Computed values

[r2SCAN] InP (F-43m), Si substituting for P at the P core of a 90° Shockley partial, Burgers vector 1/6⟨112⟩, line along ⟨110⟩, glide plane (111), core structure: glide set, with the double-period reconstruction, one defect per 16.7 Å of line: distance between Si and its closest neighboring atom at the core, charge -1 = 2.30 angstrom, Loewdin partial charge of the silicon atom at the dislocation core, for overall defect charge -1 = -0.07 e, core-centre distance of the minimum-energy site, charge -1 = 0.8 angstrom, excess Voronoi volume of its most stable site in the clean dislocation core, for charge state -1 = -4.6 %
[r2SCAN] GaSb (F-43m), Si on Ga's site at the Ga core of the 90° Shockley partial, Burgers vector 1/6⟨112⟩, line along ⟨110⟩, glide plane (111), core structure: glide set, with the double-period reconstruction, one defect per 17.3 Å of line: nearest-neighbour distance of Si in the bulk, charge state +1 = 2.63 angstrom, Löwdin charge of Si in the bulk, charge state +1 = 0.02 e